- hydroxylated monoclinic HfO2(-111) surface (2.3 terminal OH/nm², 2.3 bridging OH/nm²), surface Hf atom (bonded to 6 O, and to F of the adsorbate; 1.6 Å below the adsorbate-free surface's top heavy atom; one of 2 alike) beside intact adsorbed ClF3, areal coverage of 0.76 per square nanometer: r2SCAN ΔSCF on r2SCAN+rVV10 geometries (remark: its lab check passed, but had no case like this; partly dissociated, with a bond stretched by over 18%; at best metastable, as a reacted form is lower; less sure for a transition metal in a compound) Hf 4f7/2 core-level shift with respect to the substrate line 0.24 eV, Hf 4f7/2 core-level shift excluding final-state screening, relative to the same line of the substrate 0.05 eV, relaxation contribution to the Hf 4f7/2 chemical shift with respect to the substrate peak 0.19 eV